First-principles data

Crystal & Method & Remark & log10 of the desorption rate constant in s⁻¹ at 200 °C & log10 of the desorption rate constant in s⁻¹ at 300 °C & log10 of the desorption rate constant in s⁻¹ at 400 °C \\
\hline
Al(CH3)Cl2 adsorbed on Mo(321) & detailed balance with unit sticking on rev-vdW-DF2 & this method missed its lab check on binding energies; some starts fell apart, so it may be short-lived & -14.9 & -9.2 & -5.3 \\